DFT results

With r²SCAN, we obtain for Mg₅Zr₄ [I4/mmm, no. 139] a cell length a of 9.814 Å, a cell length c of 4.255 Å, a ρ of 3.942 g cm⁻³, a nearest-neighbor distance averaged over all atoms of 3.095 Å and a mean bond length at the Zr site for 12-fold coordination of 3.167 Å.